Formula & Symmetry & System & Functional & Remark & Result \\
\hline
Hf2N2Se & P63/mmc & - & r2SCAN meta-GGA & without LO-TO splitting & maximum zone-center phonon frequency (no LO-TO splitting) 645 cm-1 \\
ordered Cd0.25Hg0.75S0.75Te0.25 & No. 31 & - & r2SCAN+SOC & - & volume per atom 27.8 Å^3/atom \\
ScRhCu4 & No. 216 & - & SCAN & - & E_form -0.31 eV atom⁻¹ \\
Zn3GaAlS6 & No. 160 & - & DFT-LDA & - & E_form -0.92 eV atom⁻¹ \\
CoAlSb & No. 216 & - & SevenNet-l3i5 (machine-learned potential) & - & isotropic aggregate VP 4.977 km/s; S-wave velocity of the polycrystalline material 2.284 km/s; Debye temperature (elastic) 297.4 K \\
BeHg3S2Se2 & No. 42 & - & HSE06 hybrid DFT & without LO-TO splitting & maximum zone-center phonon frequency (no LO-TO splitting) 515 cm-1 \\
Be2Zn4S2TeSe3 & C2 & - & vdW-DF3-opt1 & - & electron band mass 0.16 m0 \\
Cs2CoS2F & P-3m1 & +2.25% uniaxial strain along [0001] & LDA+U & - & volume per atom 20.5 Å^3/atom \\